At the one-shot HSE06 on r2SCAN+rVV10 orbitals and geometries level, a freestanding (0001)-oriented film of wurtzite GaN (P63mc, 7 cation layers thick) (2×2 cell of 35 Å², terminated by 3 OH⁻ (positive face) and 3 H⁺ (negative face), with 1 Ga replaced by Sc in the surface cation layer at the positive face) (remark: the same calculation in r2SCAN+rVV10 missed its lab check) shows a segregation energy from the film's middle (negative if favorable) of -2.082 eV per Sc.

According to PBEsol on HSE06 geometries, C-site B next to Si-site P in 4H-SiC in P63mc (4H polytype, charge +1, spin 1/2, on the quasi-cubic site of C and the quasi-cubic site of Si, about C1 symmetry, nucleus: Si with 3 C at 1.88 to 1.90 Å and 1 B at 1.95 Å, 1.95 Å from the atom with the most spin) has a net spin on the atom (in its Voronoi cell) of 0.004 electrons.

According to HISS, interstitial O near the interface of amorphous Al2O3 on amorphous SiO2 (2.7 Å into the amorphous Al2O3 from interface 1, bonded to 1 Al + 1 Si at charge 0, bonded to 3 Al at charge -2) (remark: one site in one model; includes a wider rearrangement of the stack; the defect moves or rebonds away from this site; not converged with the cell's size; the same calculation in HSE06 missed its lab check) has a transition level above valence band of amorphous Al2O3 (0/-2) of 1.85 eV.

According to r2SCAN on HSE06 geometries, O-site C next to Hf-site Y in ordered Hf0.5Zr0.5O2 in Pc (polar orthorhombic phase, Hf and Zr in alternate (001) planes, charge 0, spin 1/2, on the O site with 2 Hf and 2 Zr at a mean 2.19 Å, about C1 symmetry, nucleus: O with 2 Zr at 1.99 to 2.15 Å and 1 Y at 2.25 Å, 2.62 Å from the atom with the most spin) (remark: this charge is never the stable one; the sign means little, as η is near 1) has a quadrupole coupling eQVzz/h of ¹⁷O of 0.99 MHz.